Calculated properties

| Formula | Case | Functional | Remark | Standard Gibbs energy change at 25 °C [kJ/mol] |
|---|---|---|---|---|
| aqueous conversion of [ZrF3(OH)(H2O)4] (dodecahedral, singlet) to [ZrF3(OH)(H2O)2] (octahedral, singlet) | equation balanced using liquid H2O | PBE0-D3(BJ)/SMD//B3LYP-D4 with no outer waters | not checked against measurements | -40.2 |
| aqueous conversion of [Zn(H3SiO4)(OH)(H2O)4] (octahedral, singlet, ligand bound by 1 O, protonated at O ×3) to [Zn(H3SiO4)(OH)(H2O)2] (tetrahedral, singlet, ligand bound by 1 O, protonated at O ×3) | balanced by liquid water; ligand, in any protonation state: silicate | r2SCAN-D4/SMD//B3LYP-D4 with no outer waters | not checked against measurements | -2.2 |
| the aqueous conversion of [WO2(C4H4O6)(OH)]⁻ (octahedral, singlet, ligand bound by 1 alcohol O and 2 carboxyl O, protonated at alcohol O and carboxyl O) to [WO2(C4H4O6)(OH)]⁻ (trigonal bipyramidal, singlet, ligand bound by 1 alcohol O and 1 carboxyl O, protonated at alcohol O and carboxyl O) | ligand, in any protonation state: L-tartrate | ωB97M-V/SMD//B3LYP-D4 with 12 explicit outer waters and a learned potential's vibrations | not checked against measurements; unsure by about 10 kJ/mol | 2.0 |
| aqueous conversion of [CoF3(H2O)2]⁻ (trigonal bipyramidal, quartet) to [CoF3(H2O)]⁻ (tetrahedral, quartet) | equation balanced using liquid H2O | ωB97M-V/SMD//B3LYP-D4 with no outer waters | not checked against measurements | -8.8 |
| aqueous conversion of [ReO2(O2)(OH)(H2O)] (roughly octahedral, singlet, ligand bound by 2 O) to [ReO3(HO2)(H2O)] (trigonal bipyramidal, singlet, ligand bound by 1 O, protonated at O) | balanced by liquid water; ligand, in any protonation state: peroxide | r2SCAN-D4/SMD//B3LYP-D4 with no outer waters | not checked against measurements | 9.0 |
| aqueous conversion of [Ru(C7H4O3)(H2O)4]⁺ (octahedral, doublet, ligand bound by 1 carboxyl O and 1 phenolic O) to [Ru(C7H5O3)(OH)(H2O)3]⁺ (octahedral, doublet, ligand bound by 1 carboxyl O and 1 phenolic O, protonated at carboxyl O) | balanced by liquid water; ligand, in any protonation state: salicylate | LC-ωPBE-D3(BJ)/SMD//B3LYP-D4 with no outer waters | not checked against measurements | 15.2 |
| aqueous conversion of [Ca(NH3)(H2O)7]²⁺ (square antiprismatic, singlet) to [Ca(NH3)(H2O)6]²⁺ (capped octahedral, singlet) | equation balanced using liquid H2O | ωB97M-V/SMD//B3LYP-D4 with no outer waters | not checked against measurements | 3.6 |
| aqueous conversion of [Ca(NH3)(H2O)7]²⁺ (square antiprismatic, singlet) to [Ca(NH3)(H2O)6]²⁺ (capped trigonal prismatic, singlet) | equation balanced using liquid H2O | ωB97M-V/SMD//B3LYP-D4 with 12 explicit outer waters and a learned potential's vibrations | not checked against measurements; unsure by about 10 kJ/mol | 11.0 |
| aqueous conversion of [Fe(NH2OH)(H2O)5]³⁺ (octahedral, sextet, ligand bound by 1 O on N, protonated at amine N) to [Fe(NH2OH)(H2O)6]³⁺ (capped octahedral, sextet, ligand bound by 1 O on N, protonated at amine N) | balanced by liquid water; ligand, in any protonation state: hydroxylamine | LC-ωPBE-D3(BJ)/SMD//B3LYP-D4 with no outer waters | not checked against measurements | 51.4 |
| the aqueous conversion of [In(NO3)(OH)(H2O)4]⁺ (octahedral, singlet, ligand bound by 1 O) to [In(NO3)(OH)(H2O)5]⁺ (pentagonal bipyramidal, singlet, ligand bound by 1 O) | balanced by liquid water; ligand, in any protonation state: nitrate | r2SCAN-D4/SMD//B3LYP-D4 with no outer waters | not checked against measurements | 16.1 |
| aqueous conversion of [MoO2(C2O4)2]²⁻ (distorted octahedral, singlet, ligand bound by 4 carboxyl O) to [MoO2(C2HO4)(C2O4)(OH)]²⁻ (octahedral, singlet, ligand bound by 3 carboxyl O, protonated at carboxyl O) | balanced by liquid water; ligand, in any protonation state: oxalate | ωB97M-V/SMD//B3LYP-D4 with no outer waters | not checked against measurements | 24.9 |
| aqueous conversion of [Al(C6H13NO4)(OH)(H2O)4]²⁺ (octahedral, singlet, ligand bound by 1 carboxyl O, protonated at alcohol O ×2 and amine N) to [Al(C6H12NO4)(H2O)2]²⁺ (octahedral, singlet, ligand bound by 2 alcohol OH, 1 amine N and 1 carboxyl O, protonated at coordinated alcohol O ×2) | balanced by liquid water; ligand, in any protonation state: bicinate | r2SCAN-D4/SMD//B3LYP-D4 with no outer waters | not checked against measurements | 1.6 |
| aqueous conversion of [Zr(H3SiO4)(OH)3(H2O)2] (distorted octahedral, singlet, ligand bound by 1 O, protonated at O ×3) to [Zr(H3SiO4)(OH)3(H2O)] (trigonal bipyramidal, singlet, ligand bound by 1 O, protonated at O ×3) | balanced by liquid water; ligand, in any protonation state: silicate | LC-ωPBE-D3(BJ)/SMD//B3LYP-D4 with no outer waters | not checked against measurements | 8.1 |
| aqueous conversion of [Co(C2H6O7P2)(H2O)4] (octahedral, quartet, ligand bound by 2 phosphoryl O, protonated at alcohol O and phosphoryl O ×2) to [Co(C2H6O7P2)(H2O)5] (octahedral, quartet, ligand bound by 1 phosphoryl O, protonated at alcohol O and phosphoryl O ×2) | balanced by liquid water; ligand, in any protonation state: 1-hydroxyethane-1,1-diphosphonate | ωB97M-V/SMD//B3LYP-D4 with no outer waters | not checked against measurements | 9.6 |
| aqueous conversion of [Ge(H3SiO4)(OH)3] (tetrahedral, singlet, ligand bound by 1 O, protonated at O ×3) to [Ge(H3SiO4)(OH)3(H2O)] (trigonal bipyramidal, singlet, ligand bound by 1 O, protonated at O ×3) | balanced by liquid water; ligand, in any protonation state: silicate | r2SCAN-D4/SMD//B3LYP-D4 with no outer waters | not checked against measurements | 15.9 |
| aqueous conversion of [In(C9H6NO)(H2O)4]²⁺ (octahedral, singlet, ligand bound by 1 phenolic O and 1 ring N) to [In(C9H6NO)(H2O)5]²⁺ (pentagonal bipyramidal, singlet, ligand bound by 1 phenolic O and 1 ring N) | balanced by liquid water; ligand, in any protonation state: 8-hydroxyquinolinate | r2SCAN-D4/SMD//B3LYP-D4 with no outer waters | not checked against measurements; a structure keeps a stray imaginary mode | 11.9 |
| aqueous conversion of [Ca(C6H5O7)(H2O)5]⁻ (dodecahedral, singlet, ligand bound by 1 alcohol OH and 2 carboxyl O, protonated at coordinated alcohol O) to [Ca(C6H5O7)(H2O)4]⁻ (capped octahedral, singlet, ligand bound by 1 alcohol OH and 2 carboxyl O, protonated at coordinated alcohol O) | balanced by liquid water; ligand, in any protonation state: citrate | LC-ωPBE-D3(BJ)/SMD//B3LYP-D4 with no outer waters | not checked against measurements | -7.6 |
| the aqueous conversion of [Co(NO3)2(H2O)3] (distorted pentagonal bipyramidal, quartet, ligand bound by 4 O) to [Co(NO3)2(H2O)3] (octahedral, quartet, ligand bound by 3 O) | ligand, in any protonation state: nitrate | ωB97M-V/SMD//B3LYP-D4 with no outer waters | not checked against measurements | 4.5 |
| aqueous conversion of [In(C5H7NO4)(H2O)3]⁺ (distorted octahedral, singlet, ligand bound by 1 amine N and 2 carboxyl O) to [In(C5H8NO4)(OH)(H2O)3]⁺ (trigonal bipyramidal, singlet, ligand bound by 1 carboxyl O, protonated at amine N) | balanced by liquid water; ligand, in any protonation state: L-glutamate | PBE0-D3(BJ)/SMD//B3LYP-D4 with no outer waters | not checked against measurements | 15.0 |
| aqueous conversion of [Hf(HPO4)(OH)2(H2O)3] (pentagonal bipyramidal, singlet, ligand bound by 2 phosphoryl O, protonated at phosphoryl O) to [Hf(H2PO4)(OH)3(H2O)2] (octahedral, singlet, ligand bound by 1 phosphoryl O, protonated at phosphoryl O ×2) | balanced by liquid water; ligand, in any protonation state: phosphate | PBE0-D3(BJ)/SMD//B3LYP-D4 with no outer waters | not checked against measurements | -6.6 |
| the aqueous conversion of [Ru(OH)3(H2O)3]⁺ (octahedral, triplet) to [Ru(OH)3(H2O)3]⁺ (octahedral, singlet) | - | r2SCAN-D4/SMD//B3LYP-D4 with no outer waters | not checked against measurements | 16.8 |
| aqueous conversion of [Bi(NH3)6(H2O)2]³⁺ (dodecahedral, singlet) to [Bi(NH3)6(H2O)]³⁺ (capped trigonal prismatic, singlet) | equation balanced using liquid H2O | ωB97M-V/SMD//B3LYP-D4 with 12 explicit outer waters and a learned potential's vibrations | not checked against measurements; unsure by about 10 kJ/mol | 17.0 |
| aqueous conversion of [Pb(H2PO4)(H2O)4]⁺ (roughly square pyramidal, singlet, ligand bound by 1 phosphoryl O, protonated at phosphoryl O ×2) to [Pb(H2PO4)(H2O)3]⁺ (seesaw, singlet, ligand bound by 1 phosphoryl O, protonated at phosphoryl O ×2) | balanced by liquid water; ligand, in any protonation state: phosphate | r2SCAN-D4/SMD//B3LYP-D4 with no outer waters | not checked against measurements | -2.7 |
| the aqueous conversion of [Cd(C3H4N2)(H2O)5]²⁺ (octahedral, singlet, ligand bound by 1 ring N, protonated at ring N) to [Cd(C3H4N2)(H2O)4]²⁺ (trigonal bipyramidal, singlet, ligand bound by 1 ring N, protonated at ring N) | balanced by liquid water; ligand, in any protonation state: imidazole | PBE0-D3(BJ)/SMD//B3LYP-D4 with no outer waters | not checked against measurements | 9.5 |